crystal  case  method  remark  d$_{TS}$(Hf–O) of the bond cleaved in the reaction [angstrom]  lower bound on the magnitude of the imaginary vibrational frequency at the transition state [1/cm]  ΔZPE‡ relative to the separated reactants [eV]
non-crystalline HfO$_2$ with 6.7 surface OH groups per square nanometer  reaction OH* + BuSH → SBu* + H2O (BuSH = butanethiol), surface cell area 1.19 nm²  r2SCAN+rVV10  one patch of a glass that a learned potential made  2.22  748  -0.04